Within r²SCAN+D3(BJ)-ATM, SnTaSe4 [C2/m] (remark: doubtful: the average over energy may be far from the value at the Fermi level itself, and can even change the other way) is found to have a density of states within about 0.4 eV of the Fermi level of 0.312 states/eV per atom.

A Pb-on-Si substitution in 1T-silicon ditelluride (site fraction 1/9) was studied in r²SCAN+D3(BJ), where its substitution energy equals 0.10 eV.

Within HISS, AlGaPtSc [Cmc21] is found to have a calculated band gap of 0.00 eV.

Within hybrid DFT (HSE06), the (100) facet of Cs3H2F [I4/mmm] (film thickness 6.5 Å) is found to have a distance between the film's outermost nuclei of 4.336 Å and a shortest distance between two atoms of 2.951 Å.

Within hybrid DFT (HSE06), a Cd-on-Cu substitution in 3R beta-CuCNS [R3m] (with 25% cadmium) is found to have a calculated widest gap near the Fermi level of 1.892 eV and a calculated gap between filled and empty levels of 0.000 eV. Experiment gives CuCNS (β, R3m) an optical gap of 3.6 eV (p-type, absorption edge at 345 nm, diffuse reflectance).

Within DFT-PBEsol, Ni6Fe6Co3Mn [I4mm] is found to have a density of states within about 0.4 eV of the Fermi level of 1.322 states/eV per atom, a spin polarisation near the Fermi level of -9.74 % and a largest spin moment on one atom of 2.341 μB.

Within DFT-PBEsol, ordered BaSe0.2S0.6Te0.2 [Cm] is found to have a volume of 34.4 Å³/atom.

Within PBEsol+DMFT, the (11-20) facet of Sn2AgAuCo [P3m1] (film thickness 4.3 Å) is found to have a largest lasting moment of a d shell in the paramagnet of 0.768 μB, a largest instantaneous moment of a d shell of 1.550 μB and a mass enhancement of the quasiparticles of 2.043.

Sc10Sb3Te3 [P-62m] was studied in DFT-PBEsol, where its density of states within about 0.4 eV of the Fermi level equals 0.792 states/eV per atom.

A S-on-O substitution in Ba2NaO6I [I4/mmm] (site fraction 1/18) was studied in DFT (r2SCAN) (remark: doubtful), where its substitution energy equals 3.38 eV.

Cu2Au7 [P-62m] was studied in DFT (r2SCAN), where its lattice constant a equals 7.811 Å and its lattice constant c equals 2.799 Å.

Within hybrid DFT (HSE06), Ta6AuSb [P-4m2] is found to have a calculated band gap of 0.00 eV.

Ni substituting for Pd (4-fold site) in Pd3Te4 [I41/amd] (1 in 12) was studied in DFT (r2SCAN), where its lattice constant a equals 7.910 Å, its lattice constant c equals 11.22 Å, its mean distance from the doped site to its 4 nearest neighbours equals 2.488 Å and its change in volume per atom equals -1.353 %.

The (001) facet of GaBa2Se [Cmcm] (film thickness 6.8 Å) was studied in DFT-PBEsol, where its surface energy equals 0.61 J/m2.

Within PBEsol+DMFT, Ag substituting for Ru (site 5 of 5) in Ru5Co [P-3m1] (10% Ag) is found to have a largest lasting moment of a d shell in the paramagnet of 0.609 μB and a largest instantaneous moment of a d shell of 1.614 μB.

GaLiSeS [I212121] was studied in hybrid DFT (HSE06), where its volume equals 21.6 Å³/atom.